First-principles data

crystal & space group & system & method & remark & result \\
\hline
Ti2MnCo & P4/mmm & - & DFT (PBE) & - & mean Fermi velocity ⟨vF⟩ 2.759 10⁵ m/s; maximum local spin moment 0.376 μ_B \\
SnCdS2 & P4mm & at 1.5 GPa & DFT (PBEsol) & - & mean Fermi velocity ⟨vF⟩ 4.010 10⁵ m/s \\
L12 Pt3Mn & - & on the lattice of Pt3Zn & DFT (LDA) & doubtful & mean Fermi velocity ⟨vF⟩ 3.701 10⁵ m/s \\
L12 ScAl3 & Pm-3m & on the lattice of ScGa3 & DFT (PBEsol) & doubtful & mean Fermi velocity ⟨vF⟩ 7.538 10⁵ m/s \\
ordered HfSi0.5Ge0.5 & Pmmm & - & vdW-DF-cx & doubtful & mean Fermi velocity ⟨vF⟩ 4.312 10⁵ m/s \\
Fe3Co & Cmmm & - & DFT (LDA) & - & mean Fermi velocity ⟨vF⟩ 2.726 10⁵ m/s; spin polarization around the Fermi energy -6.97 %; maximum local spin moment 2.125 μ_B \\
CsCl-type PdCu & - & - & DFT (r2SCAN) & - & mean Fermi velocity ⟨vF⟩ 3.345 10⁵ m/s; Voigt–Reuss–Hill shear modulus 51.34 GPa; Young's modulus E in the Hill approximation 140.2 GPa; C11 198.7 GPa; C12 161.3 GPa; C44 98.03 GPa \\
GePbCSn & Pmm2 & at 4.5 GPa & DFT (PBEsol) & doubtful & mean Fermi velocity ⟨vF⟩ 7.302 10⁵ m/s \\
epsilon-TiH2 & I4/mmm & - & rev-vdW-DF2 & doubtful & mean Fermi velocity ⟨vF⟩ 2.341 10⁵ m/s \\
PdTe2 & P-3m1 & - & DFT (LDA) & doubtful & mean Fermi velocity ⟨vF⟩ 6.165 10⁵ m/s \\
NiAg3 & P4/mmm & - & DFT (LDA) & - & mean Fermi velocity ⟨vF⟩ 5.637 10⁵ m/s \\
Li2CdPb & Fm-3m & - & DFT (r2SCAN) & doubtful & mean Fermi velocity ⟨vF⟩ 10.70 10⁵ m/s \\
RuSi & P6_3/mmc & started as NiAs type & DFT (PBE) & doubtful & mean Fermi velocity ⟨vF⟩ 2.456 10⁵ m/s \\
L12 HfAl3 & - & - & DFT (LDA) & doubtful & mean Fermi velocity ⟨vF⟩ 7.673 10⁵ m/s \\
TiCo2Be & Fm-3m & +1.5% biaxial strain in the (110) plane & DFT (PBEsol) & - & mean Fermi velocity ⟨vF⟩ 3.244 10⁵ m/s; E(ε) − E(0) 5.232 meV/atom; average in-plane stress (tensile positive) 5.452 GPa \\
NbTiSiGe & Pmm2 & - & DFT (PBE) & doubtful & mean Fermi velocity ⟨vF⟩ 4.513 10⁵ m/s \\
CoNiGeSi & Pmm2 & -2% biaxial strain in the (100) plane & LAK & - & mean Fermi velocity ⟨vF⟩ 3.085 10⁵ m/s \\
ordered RuGe0.5Si0.5 & P4/mmm & -2% biaxial strain in the (110) plane & revTPSS & doubtful & mean Fermi velocity ⟨vF⟩ 7.598 10⁵ m/s \\
ZrN & P6_3/mmc & +2.25% biaxial strain in the (10-10) plane & DFT (r2SCAN) & doubtful & mean Fermi velocity ⟨vF⟩ 4.549 10⁵ m/s \\
beta-MgPd3 & - & - & LDA (VWN)+SOC & doubtful & mean Fermi velocity ⟨vF⟩ 3.399 10⁵ m/s \\
rock-salt TmAs & - & - & DFT (LDA) & - & mean Fermi velocity ⟨vF⟩ 1.455 10⁵ m/s; spin polarization around the Fermi energy -84.70 %; maximum local spin moment 1.592 μ_B \\
CdSe & Fm-3m & - & DFT (PBE) & - & mean Fermi velocity ⟨vF⟩ 4.080 10⁵ m/s \\
ordered EuHg0.5Cd0.5 & Fm-3m & - & DFT (PBEsol) & - & mean Fermi velocity ⟨vF⟩ 2.903 10⁵ m/s; maximum local spin moment 6.775 μ_B \\
Ag & R-3m & - & DFT (PBEsol) & doubtful & mean Fermi velocity ⟨vF⟩ 12.93 10⁵ m/s \\